Task: estimate the transition-state theory with Eckart tunneling on PBE0-D3(BJ)//ωB97X-D3(BJ) result for the gas-phase ligand exchange SiHCl3 + Si(CH3)3(N(CH3)2) → SiHCl2N(CH3)2 + SiCl(CH3)3 (remark: not checked against measurements; part of the path wasn't followed, so the barrier may be higher).
Answer: log10 of the high-pressure-limit rate constant (cm³ molecule⁻¹ s⁻¹) at 100 °C -29.6, log10 of the high-pressure-limit rate constant (cm³ molecule⁻¹ s⁻¹) at 200 °C -26.9, log10 of the high-pressure-limit rate constant (cm³ molecule⁻¹ s⁻¹) at 300 °C -25.2 and log10 of the high-pressure-limit rate constant (cm³ molecule⁻¹ s⁻¹) at 400 °C -23.9

Q: What does transition-state theory with Eckart tunneling on CCSD(T)//ωB97X-D3(BJ) give for the bimolecular gas-phase exchange GaF3 + GeH4 → GaHF2 + GeH3F (remark: not checked against measurements; its basis overbinds saddles with such heavy atoms, so the barrier is probably too low)?
A: The log10 of the high-pressure-limit rate constant (cm³ molecule⁻¹ s⁻¹) at 100 °C is -17.4, the log10 of the high-pressure-limit rate constant (cm³ molecule⁻¹ s⁻¹) at 200 °C is -16.4, the log10 of the high-pressure-limit rate constant (cm³ molecule⁻¹ s⁻¹) at 300 °C is -15.7 and the log10 of the high-pressure-limit rate constant (cm³ molecule⁻¹ s⁻¹) at 400 °C is -15.2.

Q: What does transition-state theory with Eckart tunneling on PBE0-D3(BJ)//ωB97X-D3(BJ) give for the gas-phase oxidative addition Rh(EtCp) + CH3OH → RhH(CH3O)(EtCp) (remark: the same calculation in ωB97M-V missed its lab check on rates; needs a change of spin, so may be far slower; another path, which needs no crossing of spins, may set the rate; may be far slower at low pressure)?
A: The log10 k_HPL (singlet pathway, T = 100 °C, k in cm³/molecule/s) is -15.9, the log10 k_HPL (singlet pathway, T = 200 °C, k in cm³/molecule/s) is -15.9, the log10 k_HPL (singlet pathway, T = 300 °C, k in cm³/molecule/s) is -15.8 and the log10 k_HPL (singlet pathway, T = 400 °C, k in cm³/molecule/s) is -15.8.

Q: What does transition-state theory with Eckart tunneling on ωB97M-V//ωB97X-D3(BJ) (ωB97X-V for some structures) give for the gas-phase protolysis WHBr4 + H2 → WH2Br3 + HBr (remark: this method missed its lab check on rates; strong spin-orbit coupling is left out)?
A: The log10 of the high-pressure-limit rate constant (cm³ molecule⁻¹ s⁻¹) at 100 °C is -24.0, the log10 of the high-pressure-limit rate constant (cm³ molecule⁻¹ s⁻¹) at 200 °C is -21.4, the log10 of the high-pressure-limit rate constant (cm³ molecule⁻¹ s⁻¹) at 300 °C is -19.7 and the log10 of the high-pressure-limit rate constant (cm³ molecule⁻¹ s⁻¹) at 400 °C is -18.5.

Q: What does transition-state theory with Eckart tunneling on ωB97M-V//ωB97X-D3(BJ) give for the abstraction reaction VOCl3 + CH3 → VOCl2 + CH3Cl in the gas phase (remark: not checked against measurements)?
A: The log10 of the high-pressure-limit rate constant (cm³ molecule⁻¹ s⁻¹) at 100 °C is -14.7, the log10 of the high-pressure-limit rate constant (cm³ molecule⁻¹ s⁻¹) at 200 °C is -14.1, the log10 of the high-pressure-limit rate constant (cm³ molecule⁻¹ s⁻¹) at 300 °C is -13.8 and the log10 of the high-pressure-limit rate constant (cm³ molecule⁻¹ s⁻¹) at 400 °C is -13.5.

Q: What does transition-state theory with Eckart tunneling on ωB97M-V//ωB97X-D3(BJ) give for the reaction of Ti(CH3)Cl3 with HCOOH to form Ti(HCOO)Cl3 and CH4 in the gas phase (remark: this method missed its lab check on rates)?
A: The log10 of the high-pressure-limit rate constant (cm³ molecule⁻¹ s⁻¹) at 100 °C is -20.1, the log10 of the high-pressure-limit rate constant (cm³ molecule⁻¹ s⁻¹) at 200 °C is -19.1, the log10 of the high-pressure-limit rate constant (cm³ molecule⁻¹ s⁻¹) at 300 °C is -18.5 and the log10 of the high-pressure-limit rate constant (cm³ molecule⁻¹ s⁻¹) at 400 °C is -18.0.

Q: What does transition-state theory with Eckart tunneling on ωB97M-V//ωB97X-D3(BJ) give for the gas-phase addition RuOF4 + HBr → Ru(OH)BrF4 (remark: not checked against measurements; spin-contaminated; part of the path wasn't followed, so the barrier may be higher; needs a change of spin, so may be far slower; another path, which needs no crossing of spins, may set the rate; a far lower saddle may exist; may be far slower at low pressure)?
A: The log10(k_∞/cm³ molecule⁻¹ s⁻¹) at 100 °C on the triplet surface is -29.4, the log10(k_∞/cm³ molecule⁻¹ s⁻¹) at 200 °C on the triplet surface is -25.8, the log10(k_∞/cm³ molecule⁻¹ s⁻¹) at 300 °C on the triplet surface is -23.3 and the log10(k_∞/cm³ molecule⁻¹ s⁻¹) at 400 °C on the triplet surface is -21.6.

Task: estimate the transition-state theory with Eckart tunneling on PW6B95-D3(BJ)//ωB97X-D3(BJ) result for the gas-phase oxidative addition Ru(Me-amd)2(CO) + CH3OH → RuH(Me-amd)2(CH3O)(CO) (Me-amd: N,N'-dimethylacetamidinate) (remark: the same calculation in ωB97M-V missed its lab check on rates; part of the path wasn't followed, so the barrier may be higher; may be far slower at low pressure).
Answer: log10 of the high-pressure-limit rate constant (cm³ molecule⁻¹ s⁻¹) at 100 °C -27.3, log10 of the high-pressure-limit rate constant (cm³ molecule⁻¹ s⁻¹) at 200 °C -24.8, log10 of the high-pressure-limit rate constant (cm³ molecule⁻¹ s⁻¹) at 300 °C -23.0 and log10 of the high-pressure-limit rate constant (cm³ molecule⁻¹ s⁻¹) at 400 °C -21.7

Q: What does transition-state theory with Eckart tunneling on CCSD(T)//ωB97X-D3(BJ) give for the reaction of SiCl(CH3)3 with PH3 to form CH3SiCl(CH3)PH2 and CH4 in the gas phase (remark: the same calculation in ωB97M-V missed its lab check on rates)?
A: The log10 of the high-pressure-limit rate constant (cm³ molecule⁻¹ s⁻¹) at 100 °C is -53.2, the log10 of the high-pressure-limit rate constant (cm³ molecule⁻¹ s⁻¹) at 200 °C is -44.9, the log10 of the high-pressure-limit rate constant (cm³ molecule⁻¹ s⁻¹) at 300 °C is -39.4 and the log10 of the high-pressure-limit rate constant (cm³ molecule⁻¹ s⁻¹) at 400 °C is -35.5.

Q: What does transition-state theory with Eckart tunneling on PBE0-D3(BJ)//ωB97X-D3(BJ) (ωB97X-V for some structures) give for the gas-phase oxidative addition Ru(PhEt) + H2S → RuH(PhEt)(SH) (PhEt: ethylbenzene) (remark: the same calculation in ωB97M-V missed its lab check on rates; in ωB97M-V at 300 °C it's limited by collisions, so only an upper bound; needs a change of spin, so may be far slower; overstated, as the saddle lies below the reactants; may be far slower at low pressure)?
A: The log10(k_∞/cm³ molecule⁻¹ s⁻¹) at 100 °C on the triplet surface is -9.4, the log10(k_∞/cm³ molecule⁻¹ s⁻¹) at 200 °C on the triplet surface is -9.3, the log10(k_∞/cm³ molecule⁻¹ s⁻¹) at 300 °C on the triplet surface is -9.3 and the log10(k_∞/cm³ molecule⁻¹ s⁻¹) at 400 °C on the triplet surface is -9.3.

Q: What does transition-state theory with Eckart tunneling on r²SCAN-D4//ωB97X-D3(BJ) give for the gas-phase protolysis ScCp2Cl + HCOOH → Sc(HCOO)CpCl + CpH (remark: the same calculation in ωB97M-V missed its lab check on rates; overstated, as the saddle lies below the reactants)?
A: The log10 of the high-pressure-limit rate constant (cm³ molecule⁻¹ s⁻¹) at 100 °C is -10.9, the log10 of the high-pressure-limit rate constant (cm³ molecule⁻¹ s⁻¹) at 200 °C is -11.8, the log10 of the high-pressure-limit rate constant (cm³ molecule⁻¹ s⁻¹) at 300 °C is -12.4 and the log10 of the high-pressure-limit rate constant (cm³ molecule⁻¹ s⁻¹) at 400 °C is -12.8.

Q: What does transition-state theory with Eckart tunneling on r²SCAN-D4//ωB97X-D3(BJ) give for the reaction of SiBr3OCH3 with CH3OH to form SiBr2(OCH3)2 and HBr in the gas phase (remark: the same calculation in ωB97M-V missed its lab check on rates)?
A: The log10 of the high-pressure-limit rate constant (cm³ molecule⁻¹ s⁻¹) at 100 °C is -22.1, the log10 of the high-pressure-limit rate constant (cm³ molecule⁻¹ s⁻¹) at 200 °C is -20.7, the log10 of the high-pressure-limit rate constant (cm³ molecule⁻¹ s⁻¹) at 300 °C is -19.7 and the log10 of the high-pressure-limit rate constant (cm³ molecule⁻¹ s⁻¹) at 400 °C is -18.9.

Task: estimate the transition-state theory with Eckart tunneling on PW6B95-D3(BJ)//ωB97X-D3(BJ) result for the bimolecular gas-phase exchange RuHCl(CO)3 + SiH4 → RuH2(CO)3 + SiH3Cl (remark: not checked against measurements; overstated, as the saddle lies below the reactants).
Answer: log10 of the high-pressure-limit rate constant (cm³ molecule⁻¹ s⁻¹) at 100 °C -15.4, log10 of the high-pressure-limit rate constant (cm³ molecule⁻¹ s⁻¹) at 200 °C -15.1, log10 of the high-pressure-limit rate constant (cm³ molecule⁻¹ s⁻¹) at 300 °C -14.8 and log10 of the high-pressure-limit rate constant (cm³ molecule⁻¹ s⁻¹) at 400 °C -14.6

Q: What does transition-state theory with Eckart tunneling on r²SCAN-D4//ωB97X-D3(BJ) give for the reaction of BBr2F with HF to form BBrF2 and HBr in the gas phase (remark: the same calculation in ωB97M-V missed its lab check on rates)?
A: The log10 of the high-pressure-limit rate constant (cm³ molecule⁻¹ s⁻¹) at 100 °C is -17.2, the log10 of the high-pressure-limit rate constant (cm³ molecule⁻¹ s⁻¹) at 200 °C is -16.3, the log10 of the high-pressure-limit rate constant (cm³ molecule⁻¹ s⁻¹) at 300 °C is -15.7 and the log10 of the high-pressure-limit rate constant (cm³ molecule⁻¹ s⁻¹) at 400 °C is -15.2.

Q: What does transition-state theory with Eckart tunneling on ωB97M-V//ωB97X-D3(BJ) give for the gas-phase protolysis Mo(CH3O)F5 + CH3OH → Mo(CH3O)2F4 + HF (remark: this method missed its lab check on rates)?
A: The log10 of the high-pressure-limit rate constant (cm³ molecule⁻¹ s⁻¹) at 100 °C is -21.3, the log10 of the high-pressure-limit rate constant (cm³ molecule⁻¹ s⁻¹) at 200 °C is -20.1, the log10 of the high-pressure-limit rate constant (cm³ molecule⁻¹ s⁻¹) at 300 °C is -19.3 and the log10 of the high-pressure-limit rate constant (cm³ molecule⁻¹ s⁻¹) at 400 °C is -18.7.

Q: What does transition-state theory with Eckart tunneling on ωB97M-V//ωB97X-D3(BJ) give for the gas-phase ligand exchange AlH(CH3)2 + GeH4 → AlH2(CH3) + GeH3CH3 (remark: not checked against measurements)?
A: The log10 of the high-pressure-limit rate constant (cm³ molecule⁻¹ s⁻¹) at 100 °C is -30.5, the log10 of the high-pressure-limit rate constant (cm³ molecule⁻¹ s⁻¹) at 200 °C is -26.9, the log10 of the high-pressure-limit rate constant (cm³ molecule⁻¹ s⁻¹) at 300 °C is -24.6 and the log10 of the high-pressure-limit rate constant (cm³ molecule⁻¹ s⁻¹) at 400 °C is -22.9.

Task: estimate the transition-state theory with Eckart tunneling on CCSD(T)//ωB97X-D3(BJ) result for the reaction of NbCl5 with CH3CH2OH to form Nb(CH3CH2O)Cl4 and HCl in the gas phase (remark: the same calculation in ωB97M-V missed its lab check on rates; overstated, as the saddle lies below the reactants; its basis overbinds saddles with such heavy atoms, so the barrier is probably too low).
Answer: log10 of the high-pressure-limit rate constant (cm³ molecule⁻¹ s⁻¹) at 100 °C -13.7, log10 of the high-pressure-limit rate constant (cm³ molecule⁻¹ s⁻¹) at 200 °C -13.9, log10 of the high-pressure-limit rate constant (cm³ molecule⁻¹ s⁻¹) at 300 °C -13.9 and log10 of the high-pressure-limit rate constant (cm³ molecule⁻¹ s⁻¹) at 400 °C -14.0

Task: estimate the transition-state theory with Eckart tunneling on CCSD(T)//ωB97X-D3(BJ) result for the reaction of Sn(CH3)(NH2)3 with NH3 to form Sn(NH2)4 and CH4 in the gas phase (remark: the same calculation in ωB97M-V missed its lab check on rates; its basis overbinds saddles with such heavy atoms, so the barrier is probably too low).
Answer: log10 of the high-pressure-limit rate constant (cm³ molecule⁻¹ s⁻¹) at 100 °C -35.5, log10 of the high-pressure-limit rate constant (cm³ molecule⁻¹ s⁻¹) at 200 °C -31.1, log10 of the high-pressure-limit rate constant (cm³ molecule⁻¹ s⁻¹) at 300 °C -28.2 and log10 of the high-pressure-limit rate constant (cm³ molecule⁻¹ s⁻¹) at 400 °C -26.0

Q: What does transition-state theory with Eckart tunneling on CCSD(T)//ωB97X-D3(BJ) give for the reaction of BF2CH3 with HF to form BF3 and CH4 in the gas phase (remark: the same calculation in ωB97M-V missed its lab check on rates)?
A: The log10 of the high-pressure-limit rate constant (cm³ molecule⁻¹ s⁻¹) at 100 °C is -30.1, the log10 of the high-pressure-limit rate constant (cm³ molecule⁻¹ s⁻¹) at 200 °C is -26.7, the log10 of the high-pressure-limit rate constant (cm³ molecule⁻¹ s⁻¹) at 300 °C is -24.5 and the log10 of the high-pressure-limit rate constant (cm³ molecule⁻¹ s⁻¹) at 400 °C is -22.9.

Q: What does transition-state theory with Eckart tunneling on ωB97M-V//ωB97X-D3(BJ) give for the bimolecular gas-phase exchange Sn(C2H5)Cl3 + Zn(C2H5)2 → Sn(C2H5)2Cl2 + Zn(C2H5)Cl (remark: not checked against measurements)?
A: The log10 of the high-pressure-limit rate constant (cm³ molecule⁻¹ s⁻¹) at 100 °C is -19.9, the log10 of the high-pressure-limit rate constant (cm³ molecule⁻¹ s⁻¹) at 200 °C is -19.2, the log10 of the high-pressure-limit rate constant (cm³ molecule⁻¹ s⁻¹) at 300 °C is -18.7 and the log10 of the high-pressure-limit rate constant (cm³ molecule⁻¹ s⁻¹) at 400 °C is -18.3.

Q: What does transition-state theory with Eckart tunneling on ωB97M-V//ωB97X-D3(BJ) give for the gas-phase oxidative addition Ir(Me-amd)(CO)2 + HI → IrH(Me-amd)I(CO)2 (Me-amd: N,N'-dimethylacetamidinate) (remark: this method missed its lab check on rates; overstated, as the saddle lies below the reactants; may be far slower at low pressure)?
A: The log10 of the high-pressure-limit rate constant (cm³ molecule⁻¹ s⁻¹) at 100 °C is -14.5, the log10 of the high-pressure-limit rate constant (cm³ molecule⁻¹ s⁻¹) at 200 °C is -14.5, the log10 of the high-pressure-limit rate constant (cm³ molecule⁻¹ s⁻¹) at 300 °C is -14.4 and the log10 of the high-pressure-limit rate constant (cm³ molecule⁻¹ s⁻¹) at 400 °C is -14.3.

Q: What does transition-state theory with Eckart tunneling on PW6B95-D3(BJ)//ωB97X-D3(BJ) give for the vapor-phase exchange reaction [Ta(N(CH3)2)5] + Si2H6 → [TaH(N(CH3)2)4] + CH3N(CH3)SiH2SiH3 (remark: not checked against measurements)?
A: The log10 of the high-pressure-limit rate constant (cm³ molecule⁻¹ s⁻¹) at 100 °C is -20.9, the log10 of the high-pressure-limit rate constant (cm³ molecule⁻¹ s⁻¹) at 200 °C is -19.8, the log10 of the high-pressure-limit rate constant (cm³ molecule⁻¹ s⁻¹) at 300 °C is -19.1 and the log10 of the high-pressure-limit rate constant (cm³ molecule⁻¹ s⁻¹) at 400 °C is -18.6.

Task: estimate the transition-state theory with Eckart tunneling on r²SCAN-D4//ωB97X-D3(BJ) result for the reaction of HfFI3 with HF to form HfF2I2 and HI in the gas phase (remark: the same calculation in ωB97M-V missed its lab check on rates).
Answer: log10 of the high-pressure-limit rate constant (cm³ molecule⁻¹ s⁻¹) at 100 °C -10.9, log10 of the high-pressure-limit rate constant (cm³ molecule⁻¹ s⁻¹) at 200 °C -11.3, log10 of the high-pressure-limit rate constant (cm³ molecule⁻¹ s⁻¹) at 300 °C -11.4 and log10 of the high-pressure-limit rate constant (cm³ molecule⁻¹ s⁻¹) at 400 °C -11.5

Q: What does transition-state theory with Eckart tunneling on ωB97M-V//ωB97X-D3(BJ) give for the addition reaction WO2Cl2 + H2S → WO(OH)(SH)Cl2 in the gas phase (remark: not checked against measurements; may be far slower at low pressure)?
A: The log10 of the high-pressure-limit rate constant (cm³ molecule⁻¹ s⁻¹) at 100 °C is -23.4, the log10 of the high-pressure-limit rate constant (cm³ molecule⁻¹ s⁻¹) at 200 °C is -21.5, the log10 of the high-pressure-limit rate constant (cm³ molecule⁻¹ s⁻¹) at 300 °C is -20.1 and the log10 of the high-pressure-limit rate constant (cm³ molecule⁻¹ s⁻¹) at 400 °C is -19.1.